Within DFT (r2SCAN), Cs2AgCdF6 (I4/mmm) is found to have a hole mass (in the ab plane) of 1.6 m_e and a hole mass (along c) of 1.0 m_e. Y₆MgZn₅ (Immm) was studied in DFT (r2SCAN), where its permittivity at 633 nm (ε1) equals 1.3 and its permittivity at 633 nm (ε2) equals 18. CsCl-type GdAg (Pm-3m) was studied in DFT (r2SCAN), where its magnetic moment equals 0.00 μB/atom. Mg2RhPt5 (Pbam) was studied in DFT (r2SCAN), where its absorption of a small sphere in water (400 to 700 nm) equals 15 μm²/μm³ and its absorption of a small sphere in water (700 to 1350 nm) equals 3.2 μm²/μm³. Within r²SCAN+rVV10, Cs₆H₂Br₃F (C2/m) is found to have a computed band gap of 3.50 eV. Within DFT (r2SCAN), Sr2IrZn (Amm2) is found to have an interband ε2 (0.5 eV) of 17, an interband ε2 (0.75 eV) of 21, an interband ε2 (1 eV) of 28, an interband ε2 (1.25 eV) of 18, an interband ε2 (1.5 eV) of 16 and an interband ε2 (2 eV) of 13. Ag3SnTe2 (C2/m) was studied in r²SCAN+rVV10, where its formation energy equals -0.01 eV/atom. Within DFT (r2SCAN), Ni3CoSe6 (R3) is found to have a nearest neighbours (Co–Se) of 2.37 Å and a nearest neighbours (Ni–Se) of 2.39 Å. Sc₅Mg₄Zn₂ (Pbam) was studied in DFT (r2SCAN), where its resistivity times mean free path along worst axis equals 39.3 ×10⁻¹⁶ Ω m² and its spin polarisation of current equals -6 %. Within hybrid DFT (HSE06), LiSc(CN₂)₂ (Pbcn) is found to have a computed least direct gap of 4.24 eV and a computed band gap with spin-orbit coupling of 4.18 eV. ScTa2NbC4 (P2/m) was studied in DFT (r2SCAN), where its states at Fermi level with spin-orbit coupling equals 0.27 per eV per atom and its cohesive energy with spin-orbit coupling equals 7.76 eV/atom. VCr₂Ge (Ama2) was studied in DFT (r2SCAN), where its states at the Fermi level equals 0.52 per eV per atom. Rh₂AuIn (Fm3̄m) was studied in DFT (r2SCAN), where its colour CIELAB (L*) equals 80, its colour CIELAB (a*) equals 1, its colour CIELAB (b*) equals 4 and its colour CIELAB (C*) equals 4. Within DFT (r2SCAN), K₂Tl₃OsO₆ (C2/m) is found to have a sizes of spin moments (with spin-orbit coupling, Os) of 0.42 μB and a net spin moment (with spin-orbit coupling) of 0.93 μB per formula unit. Pd₃Te₄ (C2/m) was studied in DFT (r2SCAN), where its interband ε2 (3 eV) equals 6.4 and its interband ε2 (5 eV) equals 5.0. Within r²SCAN+U+rVV10, RbTi₂Cl₇ (P2₁/m) is found to have a formation energy of -2.01 eV/atom. C₆H₆O₅S (P2₁/c) was studied in r²SCAN+rVV10, where its electron mass (normal to the ab plane) equals 2.1 m_e, its electron mass (along a) equals 20 m_e and its electron mass (along b) equals 43 m_e. Within hybrid DFT (HSE06), Fr₅CuO₂Se (P4/mmm) is found to have a computed least direct gap of 1.55 eV, a computed band gap with spin-orbit coupling of 1.53 eV and a computed least direct gap with spin-orbit coupling of 1.56 eV. Within r²SCAN+U+rVV10, Mn(NH₃)₂F₂ (C2/m) is found to have an electrons per atom (filled shells, F 2p) of 5.7 and a band centre from the valence band top (filled shells, F 2p) of -4.54 eV. Hf₂Au₃ (I4/mmm) was studied in DFT (r2SCAN), where its plasma frequency equals 3.35 eV, its rms Fermi velocity equals 3.51 ×10⁵ m/s, its resistivity times mean free path equals 17.3 ×10⁻¹⁶ Ω m², its lowest plasma frequency equals 2.04 eV, its highest plasma frequency equals 3.84 eV and its resistivity times mean free path along best axis equals 13.5 ×10⁻¹⁶ Ω m². C₂₂H₁₃IO₂ (P1̄) was studied in r²SCAN+rVV10, where its electron mass (at 15° from the normal to the ac plane) equals 4.0 m_e, its electron mass (at 12° from [1−11]) equals 7.6 m_e and its electron mass (at 9° from [10−1]) equals 14 m_e. Within r²SCAN+rVV10, Rb2RhSe2 (Immm) is found to have a hole mass (along a) of 0.99 m_e, a hole mass (along b) of 12 m_e and a hole mass (along c) of 33 m_e. The 119Sn Mössbauer spectrum of Rb2Sn2Ge2O7 (P-3m1) was studied in DFT (r2SCAN), where its isomer shift against CaSnO3 or SnO2 (Sn) equals 2.54 mm/s, its quadrupole splitting (Sn) equals 2.03 mm/s, its field gradient Vzz (Sn) equals -24.5 ×10²¹ V/m² and its field gradient's asymmetry (Sn) equals 0.00. Ba₃Sc₂PuO₉ (P3̄m1) was studied in DFT (r2SCAN), where its magnetisation equals 0.11 T.